(101)-oriented ZnB2Se4 surface (I-4, No. 82)
functional: r²SCAN+rVV10
remark: may be polar
surface energy γ: 0.64 J m⁻²

Ca3BeO (Pm-3m), (110) surface
functional: r2SCAN
surface energy γ: 0.74 J m⁻²

PtSc6N4 (I4/mmm), (112) surface
functional: r2SCAN
surface energy γ: 1.28 J m⁻²

FePtSb6 (C2/m), (010) surface, no spin
functional: r2SCAN
surface energy γ: 0.86 J m⁻²

(02-21)-oriented ZnIn22SnO32 surface (R3m, No. 160)
functional: r²SCAN+rVV10
surface energy γ: 0.62 J m⁻²

(114)-oriented Si2BP surface (I-42d, No. 122)
functional: r2SCAN
remark: may be polar
surface energy γ: 1.76 J m⁻²

Cu3Ta7O19 (P-1), (010) surface
functional: r²SCAN+U
surface energy γ: 1.22 J m⁻²

(10-11)-oriented VO surface (P6_3/mmc, No. 194)
functional: r2SCAN
surface energy γ: 1.87 J m⁻²